First-principles data

At the vdW-DF3-opt2 level, cubic Ni₃SnN (Pm-3m, no. 221) (remark: without LO-TO splitting) shows a highest Γ-point phonon frequency of 496 cm⁻¹.
At the HSE06 level, tetragonal ZrNb₂W₃ (P4/mmm, no. 123) (remark: without LO-TO splitting) shows a highest Γ-point phonon frequency of 253 cm⁻¹.
At the HSE06 level, hexagonal In₂TaAlB₈ (P6/mmm, no. 191) (remark: without LO-TO splitting) shows a highest Γ-point phonon frequency of 879 cm⁻¹.
According to HSE06, tetragonal LaRuIrP₂ (I-4m2, no. 119) (remark: without LO-TO splitting) has a highest Γ-point phonon frequency of 433 cm⁻¹.
At the HSE06 level, rhombohedral CaIn₂SnO₆ (R3, no. 146) (remark: without LO-TO splitting) shows a highest Γ-point phonon frequency of 628 cm⁻¹.
According to PET-OMAD-S (machine-learned potential), rhombohedral In₂Ga₂PAs₃ (R3m, no. 160) (+1% biaxial strain in the (10-10) plane) (remark: without LO-TO splitting) has a highest Γ-point phonon frequency of 312 cm⁻¹.
According to PBEsol, LiPF6 (Fm-3m) (remark: without LO-TO splitting) has a highest Γ-point phonon frequency of 801 cm⁻¹.
According to PBEsol, orthorhombic Rh₅Pb₃ (Cmmm, no. 65) (remark: without LO-TO splitting) has a highest Γ-point phonon frequency of 204 cm⁻¹.
According to SevenNet-l3i5 (machine-learned potential), rhombohedral InAsO₂ (R-3m, no. 166) (on the lattice of InScO2) (remark: without LO-TO splitting) has a highest Γ-point phonon frequency of 537 cm⁻¹.
According to r2SCAN, TiPt6Pd (P4/mmm) (at 5 GPa) (remark: without LO-TO splitting) has a highest Γ-point phonon frequency of 207 cm⁻¹.
At the LDA level, cubic Cs₂ScO₆Cl (Fm-3m, no. 225) (remark: without LO-TO splitting) shows a highest Γ-point phonon frequency of 445 cm⁻¹.
According to HSE06, tetragonal RbPbI₃ (I4/mcm, no. 140) (on the lattice of CsPbI3) (remark: without LO-TO splitting) has a highest Γ-point phonon frequency of 109 cm⁻¹.
At the PBEsol level, monoclinic NiCuAg₃ (Cm, no. 8) (remark: without LO-TO splitting) shows a highest Γ-point phonon frequency of 205 cm⁻¹.
At the HSE06+D3(BJ) level, BiN2F5 (Immm) (remark: doubtful: the differences between the cells may be largely numerical noise or rounding; without LO-TO splitting) shows a highest Γ-point phonon frequency of 2481 cm⁻¹.
At the GAM level, tetragonal HfPtNiSi₂ (I-4m2, no. 119) (remark: without LO-TO splitting) shows a highest Γ-point phonon frequency of 610 cm⁻¹.
At the PBEsol level, LiO8 (Cm) (remark: without LO-TO splitting) shows a highest Γ-point phonon frequency of 1510 cm⁻¹.